Calculated properties

formula, space group, case, theory, remark, result
rhombohedral NiRhF6, #148, -2.4% (0001) biaxial strain, MS0, -, net magnetization 0.4 Bohr magnetons per atom
CoCu4Sn, F-43m, -, HSEsol, not the ground state, lowest zone-centre optic mode frequency (negative when imaginary) -150.0 cm-1
rhombohedral V2IrC, #160, -, r2SCAN meta-GGA, -, volume per atom 11 Å³ per atom
rhombohedral ordered Ge0.5Sn2.5C, #160, -, optPBE-vdW, -, calculated energy gap 0.0 eV
orthorhombic Ca6Ni3PdRh2, #71, -, PET-OMat-S (machine-learned potential), -, "Hill-averaged shear modulus G_H 14.85 GPa; Young's modulus (Voigt–Reuss–Hill average) 41.01 GPa; maximum phonon frequency at Γ (simulation cell) 225.0 cm-1; mixing enthalpy with respect to Fm-3m Ca2NiPd and Fm-3m Ca2NiRh 1.408 meV/atom; Poisson's ratio (Hill) 0.381; speed of sound (longitudinal, polycrystalline) 3.946 km/s"
LiMoCl6, R-3, -, r2SCAN meta-GGA, -, volume per atom 23 Å³ per atom
orthorhombic TaIr2Au, #71, -, MACE-MPA-0 (machine-learned potential), -, maximum phonon frequency at Γ (simulation cell) 153.5 cm-1
tetragonal YMoGe, #129, using the YTaGe cell parameters, DFT (PBEsol), -, net magnetization 0.0 Bohr magnetons per atom
monoclinic Li2LaYTe4, #10, -, HISS, -, calculated direct band gap 1.893 eV
orthorhombic Mg3Hf2ZrPd6, #71, -, vdW-DF2, -, calculated energy gap 0.0 eV
orthorhombic TlInZnSiTe4, #23, uniaxially strained by +1.5% along [100], DFT (PBEsol), -, energy difference ΔE with respect to the unstrained lattice 1.101 meV/atom; axial stress under uniaxial loading (tensile positive) 0.826 GPa
orthorhombic IrNi5, #65, -1.5% (010) biaxial strain, DFT (PBEsol), -, average DOS within approximately ±0.2 eV of the Fermi level 1.698 states/eV per atom; spin polarization ratio near the Fermi energy -29.77 %; maximum site-projected spin moment 0.586 Bohr magnetons; energy difference ΔE with respect to the unstrained lattice 5.154 meV/atom; direction-averaged in-plane stress σ_ip (positive for tension) -5.064 GPa